Within DFT (r2SCAN), the (331) GaAuPdSc surface in F-43m is found to have a surface energy of 1.19 J/m2.
the (110) Ru3Ge7 surface in Im-3m was studied in DFT (r2SCAN), where its surface energy equals 1.27 J/m2.
Within DFT (r2SCAN), the (311) Cs3As7 surface in F-43m (remark: perhaps lowered by a distortion) is found to have a surface energy of 0.08 J/m2.
Within DFT (r2SCAN), the (211) surface of La2Zr2O7 in Fd-3m is found to have a surface energy of 1.71 J/m2.